First-principles data

Mg2CoF6 in R3 by r2SCAN+U → mean Bader atomic volume of magnesium 4.5 Å3, mean Bader atomic volume of cobalt 9.3 Å3, mean Bader atomic volume of fluorine 14.8 Å3
Rb2SnTe3 in P-1 by r2SCAN+rVV10 → mean Bader atomic volume of rubidium 30.9 Å3, mean Bader atomic volume of tin 26.2 Å3, mean Bader atomic volume of tellurium 55.5 Å3
Ti5Si4 in Pnma by DFT (r2SCAN) → mean Bader atomic volume of titanium 10.7 Å3, mean Bader atomic volume of silicon 20.6 Å3
Rb2PbHfS4 in C2/c by r2SCAN+rVV10 → mean Bader atomic volume of rubidium 26.7 Å3, mean Bader atomic volume of lead 24.6 Å3, mean Bader atomic volume of hafnium 12.7 Å3, mean Bader atomic volume of sulfur 30.4 Å3
HfPd2Pt in I4/mmm by DFT (r2SCAN) → mean Bader atomic volume of hafnium 12.2 Å3, mean Bader atomic volume of palladium 16.3 Å3, mean Bader atomic volume of platinum 19.2 Å3
La2NiPt4Sn3 in P-4m2 by DFT (r2SCAN) → mean Bader atomic volume of lanthanum 22.3 Å3, mean Bader atomic volume of nickel 14.6 Å3, mean Bader atomic volume of platinum 24.9 Å3, mean Bader atomic volume of tin 19.1 Å3
VSeI in I-4m2 by r2SCAN+rVV10 → mean Bader atomic volume of vanadium 11.1 Å3, mean Bader atomic volume of selenium 30.6 Å3, mean Bader atomic volume of iodine 36.3 Å3
Zr3Al3Si2 in P-62m by DFT (r2SCAN) → mean Bader atomic volume of zirconium 15.5 Å3, mean Bader atomic volume of aluminum 15.5 Å3, mean Bader atomic volume of silicon 24.5 Å3